First-principles data

Within PBEsol, a rutile TiO2 supercell (8 formula units) with 3 Te substituting for Ti (stress-free C2 structure, single quasirandom configuration, undistorted rutile axes chosen so that a ≤ b) (remark: not checked against measurements; undoped rutile TiO2 comes out much too soft; includes local shifts around the defects) is found to have an average a-axis polar displacement of titanium atoms of 0.172 Å, a mean Ti polar displacement along the b axis of 0.172 Å and an average c-axis polar displacement of titanium atoms of 0.000 Å.
anatase TiO2 with 2 Al for Ti and 1 Mo for Ti in 8 formula units (lowest arrangement found, stress-free, space group Cm, the ideal anatase cell's axes a ≤ b) was studied in LDA (remark: not checked against measurements; includes local shifts around the defects), where its average a-axis polar displacement of titanium atoms equals 0.000 Å, its mean Ti polar displacement along the b axis equals 0.015 Å, its average c-axis polar displacement of titanium atoms equals 0.031 Å and its P_ion (formal charges) equals 1.8 μC cm⁻².
Within r2SCAN+rVV10, a rutile TiO2 supercell (8 formula units) with 2 Si substituting for Ti (Cm (No. 8), one SQS, σij = 0, ideal rutile frame with a ≤ b) (remark: not checked against measurements; undoped rutile TiO2 comes out much too soft; includes local shifts around the defects) is found to have an average a-axis polar displacement of titanium atoms of 0.014 Å, a mean Ti polar displacement along the b axis of 0.014 Å and an average c-axis polar displacement of titanium atoms of 0.007 Å.
Within LDA, Er-doped rutile TiO2 with 2 Er replacing Ti and 1 O vacancy per 16 formula units (lowest-energy arrangement identified, zero stress, space group P1, ideal rutile cell setting with a ≤ b) (remark: not checked against measurements; the rutile cell can't hold a distortion that may lower it; undoped rutile TiO2 comes out much too soft; includes local shifts around the defects) is found to have an average a-axis polar displacement of titanium atoms of 0.042 Å, a mean Ti polar displacement along the b axis of 0.034 Å and an average c-axis polar displacement of titanium atoms of 0.018 Å.
Within r2SCAN+rVV10, rutile TiO2 with 1 Y for Ti and 1 Cl for O in 8 formula units (lowest arrangement found, stress-free, space group Cm, the ideal rutile cell's axes a ≤ b) (remark: not checked against measurements; its symmetry isn't settled; undoped rutile TiO2 comes out much too soft; includes local shifts around the defects) is found to have an average a-axis polar displacement of titanium atoms of 0.093 Å, a mean Ti polar displacement along the b axis of 0.093 Å and an average c-axis polar displacement of titanium atoms of 0.000 Å.
anatase-phase TiO2 with 1 La substituted for Ti and 1 H inserted interstitially in a cell of 16 formula units (stress-free Pm cell, most stable ordering found, in the frame of the ideal anatase cell with a ≤ b) was studied in LDA (remark: not checked against measurements; includes local shifts around the defects), where its average a-axis polar displacement of titanium atoms equals 0.007 Å, its mean Ti polar displacement along the b axis equals 0.000 Å, its average c-axis polar displacement of titanium atoms equals 0.023 Å and its P_ion (formal charges) equals 5.5 μC cm⁻².
perovskite CaTiO3 ((001) film at +2% biaxial strain, space group Pmn21, pseudocubic axes a ≤ b) was studied in r2SCAN+rVV10 (remark: not checked against measurements), where its average a-axis polar displacement of titanium atoms equals 0.094 Å, its mean Ti polar displacement along the b axis equals 0.094 Å and its average c-axis polar displacement of titanium atoms equals 0.000 Å.
anatase-phase TiO2 with 1 Ba substituted for Ti and 2 H inserted interstitially in a cell of 8 formula units (energetically preferred among sampled configurations, mechanically free, P1 structure, axes a ≤ b of the anatase parent cell) was studied in PBEsol (remark: not checked against measurements; its symmetry isn't settled; includes local shifts around the defects), where its average a-axis polar displacement of titanium atoms equals 0.001 Å, its mean Ti polar displacement along the b axis equals 0.034 Å, its average c-axis polar displacement of titanium atoms equals 0.031 Å and its P_ion (formal charges) equals 9.8 μC cm⁻².
Within LDA, Hf-alloyed anatase TiO2 with 1 Hf on the Ti sublattice per 8 formula units ((101) film at -2% biaxial strain, space group Cm, the ideal anatase cell's axes) (remark: not checked against measurements; includes local shifts around the defects) is found to have an average a-axis polar displacement of titanium atoms of 0.021 Å, a mean Ti polar displacement along the b axis of 0.000 Å, an average c-axis polar displacement of titanium atoms of 0.001 Å and a P_ion (formal charges) of 1.6 μC cm⁻².
Ca-alloyed SrTiO3 perovskite with 4 Ca on the Sr sublattice per 8 formula units (one quasi-random cell, (001) film at -3% biaxial strain, space group P42mc, pseudocubic axes a ≤ b) was studied in PBEsol (remark: not checked against measurements; the perovskite cell's tilts and polarity may come from its cation order; for one orientation of the dopants; omits the quantum motion that keeps real SrTiO3 non-polar; includes local shifts around the defects), where its average a-axis polar displacement of titanium atoms equals 0.000 Å, its mean Ti polar displacement along the b axis equals 0.000 Å and its average c-axis polar displacement of titanium atoms equals 0.276 Å.
Within r2SCAN+rVV10, perovskite (SrTiO3)_4 containing 1 Ti-site Y and 1 O-site F (zero-stress geometry in P1, lowest-energy atomic arrangement found, axes chosen so that apc ≤ bpc ≤ cpc) (remark: not checked against measurements; omits the quantum motion that keeps real SrTiO3 non-polar; includes local shifts around the defects) is found to have an average a-axis polar displacement of titanium atoms of 0.006 Å, a mean Ti polar displacement along the b axis of 0.017 Å and an average c-axis polar displacement of titanium atoms of 0.110 Å.
Within LDA, a rutile TiO2 supercell (8 formula units) with 5 Sn substituting for Ti (single quasirandom supercell relaxed to zero stress, Imm2, referred to the ideal rutile cell with a ≤ b) (remark: not checked against measurements; undoped rutile TiO2 comes out much too soft; includes local shifts around the defects) is found to have an average a-axis polar displacement of titanium atoms of 0.046 Å, a mean Ti polar displacement along the b axis of 0.046 Å and an average c-axis polar displacement of titanium atoms of 0.000 Å.